Simulation summary

PBEsol+DMFT gives Pd3Ag (#25) a largest lasting moment of a d shell in the paramagnet of 0.102 μB, a largest instantaneous moment of a d shell of 0.685 μB and a mass enhancement of the quasiparticles of 1.192. PBEsol+DMFT predicts that HfRuRhAl (#216) has a largest lasting moment of a d shell in the paramagnet of 0.027 μB, a largest instantaneous moment of a d shell of 1.407 μB and a mass enhancement of the quasiparticles of 1.094. PBEsol+DMFT predicts that FeIrNi (#107) has a largest lasting moment of a d shell in the paramagnet of 1.590 μB, a largest instantaneous moment of a d shell of 2.302 μB and a mass enhancement of the quasiparticles of 2.621. PBEsol+DMFT gives TaVGa2 (#38) a largest lasting moment of a d shell in the paramagnet of 0.205 μB, a largest instantaneous moment of a d shell of 1.884 μB and a mass enhancement of the quasiparticles of 1.229. PBEsol+DMFT predicts that VGa (P21/m) has a largest lasting moment of a d shell in the paramagnet of 0.248 μB, a largest instantaneous moment of a d shell of 1.876 μB and a mass enhancement of the quasiparticles of 1.306. PBEsol+DMFT gives Ir3RhCu (Cm) a largest lasting moment of a d shell in the paramagnet of 0.068 μB, a largest instantaneous moment of a d shell of 1.260 μB and a mass enhancement of the quasiparticles of 1.034. PBEsol+DMFT predicts that Ni2AuSn2 (#156) (P = 3 GPa) has a largest lasting moment of a d shell in the paramagnet of 0.058 μB, a largest instantaneous moment of a d shell of 0.952 μB and a mass enhancement of the quasiparticles of 1.204. PBEsol+DMFT gives Ta3Cr2 (I4/mmm) a largest lasting moment of a d shell in the paramagnet of 0.337 μB, a largest instantaneous moment of a d shell of 1.892 μB and a mass enhancement of the quasiparticles of 1.217. PBEsol+DMFT predicts that copper chromium diselenide (#160) has a largest lasting moment of a d shell in the paramagnet of 3.252 μB and a largest instantaneous moment of a d shell of 3.456 μB. PBEsol+DMFT predicts that TiIr (#65) (-1.5% (001) biaxial strain) has a largest lasting moment of a d shell in the paramagnet of 0.104 μB, a largest instantaneous moment of a d shell of 1.569 μB and a mass enhancement of the quasiparticles of 1.114. PBEsol+DMFT gives α-iron disilicide a largest lasting moment of a d shell in the paramagnet of 0.192 μB, a largest instantaneous moment of a d shell of 1.573 μB and a mass enhancement of the quasiparticles of 1.344. PBEsol+DMFT gives Ni2Al (#139) a largest lasting moment of a d shell in the paramagnet of 0.091 μB, a largest instantaneous moment of a d shell of 0.972 μB and a mass enhancement of the quasiparticles of 1.407. PBEsol+DMFT predicts that Ti4AuSiN2 (#187) has a largest lasting moment of a d shell in the paramagnet of 0.097 μB, a largest instantaneous moment of a d shell of 1.564 μB and a mass enhancement of the quasiparticles of 1.154. PBEsol+DMFT gives ordered TiW0.5Mo0.5SSe3 (#25) a largest lasting moment of a d shell in the paramagnet of 0.241 μB, a largest instantaneous moment of a d shell of 1.765 μB and a mass enhancement of the quasiparticles of 1.092. PBEsol+DMFT gives Mo2Ge3 (#139) a largest lasting moment of a d shell in the paramagnet of 0.130 μB, a largest instantaneous moment of a d shell of 1.757 μB and a mass enhancement of the quasiparticles of 1.120. PBEsol+DMFT gives ZrRh2Zn (Fm-3m) a largest lasting moment of a d shell in the paramagnet of 0.000 μB, a largest instantaneous moment of a d shell of 1.161 μB and a mass enhancement of the quasiparticles of 1.048. PBEsol+DMFT gives Cr2Se3 (R-3c) a largest lasting moment of a d shell in the paramagnet of 3.245 μB and a largest instantaneous moment of a d shell of 3.451 μB. PBEsol+DMFT gives CuGaW2O6 (#146) (+1.6% (0001) biaxial strain) a largest lasting moment of a d shell in the paramagnet of 0.003 μB, a largest instantaneous moment of a d shell of 0.208 μB and a mass enhancement of the quasiparticles of 1.000. PBEsol+DMFT gives Sc2Co2RuIr (#12) a largest lasting moment of a d shell in the paramagnet of 0.466 μB, a largest instantaneous moment of a d shell of 1.540 μB and a mass enhancement of the quasiparticles of 1.507. PBEsol+DMFT gives dinickel boride (#140) a largest lasting moment of a d shell in the paramagnet of 0.069 μB, a largest instantaneous moment of a d shell of 1.040 μB and a mass enhancement of the quasiparticles of 1.363. PBEsol+DMFT predicts that ordered Ta0.5Nb0.5WP2 (#187) has a largest lasting moment of a d shell in the paramagnet of 0.085 μB, a largest instantaneous moment of a d shell of 1.716 μB and a mass enhancement of the quasiparticles of 1.023. PBEsol+DMFT gives MnTe (F-43m) a largest lasting moment of a d shell in the paramagnet of 4.825 μB and a largest instantaneous moment of a d shell of 4.843 μB. PBEsol+DMFT gives RbKNaRhH6 (#156) a largest lasting moment of a d shell in the paramagnet of 0.021 μB and a largest instantaneous moment of a d shell of 1.047 μB. PBEsol+DMFT predicts that K2MoOBr5 (#107) has a largest lasting moment of a d shell in the paramagnet of 0.935 μB and a largest instantaneous moment of a d shell of 1.765 μB. PBEsol+DMFT gives Na2RuI6 (#148) a largest lasting moment of a d shell in the paramagnet of 1.876 μB and a largest instantaneous moment of a d shell of 2.238 μB. PBEsol+DMFT predicts that MgFe2O3 (C2/m) (at 3 GPa) (remark: not the ground state) has a largest lasting moment of a d shell in the paramagnet of 3.845 μB and a largest instantaneous moment of a d shell of 3.865 μB. PBEsol+DMFT predicts that V2CN (#187) has a largest lasting moment of a d shell in the paramagnet of 0.151 μB, a largest instantaneous moment of a d shell of 1.738 μB and a mass enhancement of the quasiparticles of 1.240. PBEsol+DMFT gives BaCu3O4 (#65) (uniaxial strain ∥ [001]: +4.5%) a largest lasting moment of a d shell in the paramagnet of 0.458 μB, a largest instantaneous moment of a d shell of 0.911 μB and a mass enhancement of the quasiparticles of 3.223. PBEsol+DMFT predicts that Pd3Cd (#166) has a largest lasting moment of a d shell in the paramagnet of 0.044 μB, a largest instantaneous moment of a d shell of 0.557 μB and a mass enhancement of the quasiparticles of 1.069. PBEsol+DMFT gives Nb4AuC2S (#187) a largest lasting moment of a d shell in the paramagnet of 0.072 μB, a largest instantaneous moment of a d shell of 1.694 μB and a mass enhancement of the quasiparticles of 1.078. PBEsol+DMFT gives Cr4NiGaS8 (#216) a largest lasting moment of a d shell in the paramagnet of 3.088 μB and a largest instantaneous moment of a d shell of 3.315 μB. PBEsol+DMFT gives MnNiPtAl (#216) a largest lasting moment of a d shell in the paramagnet of 3.692 μB and a largest instantaneous moment of a d shell of 3.821 μB.